r²SCAN+U run on NiUO4 in Imma finished: ΔV/V0 on Li insertion = 3.4 %, average Li insertion potential vs. Li metal = 2.56 V, energy above the convex hull of competing phases when fully loaded with lithium = 51 meV/atom, lithium atoms accommodated per host formula unit = 1, avg. E_bind per interstitial Li atom = 2.56 eV